When the initial uptake of HfI4 after the inhibitor 3-hexyne (100 Pa; a layer with a one-molecule gap in each cell wherever it stays) on bare copper(111) versus amorphous SiO2, OH coverage 4.1 nm⁻² (precursor pressure at the surface 10 Pa) is calculated with transition-state theory on r2SCAN+rVV10 (no better than guessing on published processes) (remark: this method missed its lab check on sticking probabilities; first steps on ideal surfaces, not a film's selectivity; one patch of a glass that a learned potential made; the reference surface relaxed to a lower form; the slab has a lower form; this approach missed its lab check on selectivity; uptake on Cu(111) may be too high), the log10 of the ratio of the uptake rate on Cu(111) to that on SiO2 at 250 °C is 0.0 and the log10 of the ratio of the uptake rate on Cu(111) to that on SiO2 at 350 °C is 0.0.